Computed values

Task: estimate the PBEsol result for the point defect V_Br[0] in AcOBr (P4/nmm) (24-atom cell).
Answer: average outward movement of the atoms coordinating the defect site -0.016 Å and greatest distance moved by any host atom 0.069 Å

Task: estimate the MACE-MPA-0 (machine-learned potential) result for CoPtCu₂ (I4̄m2).
Answer: bulk elastic modulus 164 GPa

Task: estimate the r²SCAN result for the (010) face of ordered TaNiGe₀.₅Si₀.₅ (Pmc2₁) (21.2 Å film).
Answer: electron work function 4.34 eV

Task: estimate the PET-OMat-S (machine-learned potential) result for the point defect V_Ba[0] in Na₁₆Ba₆N (Im3̄m) (46-atom cell, from the pure elements).
Answer: ΔEf 0.50 eV

Task: estimate the PBEsol result for Mg₃CuZn₂CdSi₂ (Amm2).
Answer: density of states within about 0.4 eV of the Fermi energy 0.317 states/eV per atom

Q: What does PBEsol give for the (001) face of BeP₂ (P4₁2₁2) (17.0 Å film)?
A: The E_vac − E_CBM is 4.21 eV.

Q: What does HSE06 give for the (11-20) surface of IrF3 (R-3c) (7.4 Å film)?
A: The average nearest-neighbor distance ⟨dNN⟩ is 1.956 Å, the slab thickness between the outermost nuclei is 7.484 Å and the min. internuclear distance is 1.887 Å.

Task: estimate the revM11 result for a vanadium atom occupying a Sc lattice site (site 3 of 3) in monoclinic Sc₂O₃ (1 in 12) (remark: doubtful).
Answer: theoretical largest gap near EF 9.954 eV
Experimentally, undoped Sc2O3 (Ia-3) has a band gap of 6.0 eV (approximate).

Task: estimate the vdW-DF-C09 result for O substituting for P (6-fold site) in MgFe6P4 (P-6m2) (1 in 12) (remark: doubtful: it includes the strain energy of another functional's geometry).
Answer: substitution energy E_sub 1.30 eV

Task: estimate the HSE06 result for Nb3W2Mo (P4mm).
Answer: density of states within about 0.2 eV of the Fermi energy 0.564 states/eV per atom

Q: What does r²SCAN give for SeO₃ (R3̄c)?
A: The hole eff. mass (directional harmonic avg.) is 2.171 m_e.

Q: What does optB88-vdW give for a two-dimensional (2D) nanosheet of InRhF₆ (C2/m) (1 layer)?
A: The effective mass of electrons is 1.55 m_e.

Task: estimate the r²SCAN result for AgCu₄ (P4/nmm) (remark: doubtful: it relaxed to a cell whose proportions differ from the given one's by over 8%).
Answer: density of states within about 0.2 eV of the Fermi energy 0.295 states/eV per atom

Q: What does r²SCAN give for the point defect P_O (site 2 of 2) in orthorhombic SrZrO₃ (Pnma) (8.33% P) (remark: doubtful)?
A: The theoretical largest gap near EF is 1.003 eV.

Task: estimate the r²SCAN result for the point defect Ni_Pd in BaPd₂Al₉ (P6/mmm) (1 in 4).
Answer: substitution energy E_sub 0.02 eV

Q: What does PBEsol give for a neutral As vacancy in AlB2P2As (Cmc21) (72-atom cell, from the pure elements) (remark: doubtful: it relaxed to a cell whose proportions differ from the given one's by over 8%)?
A: The ΔEf is 2.46 eV.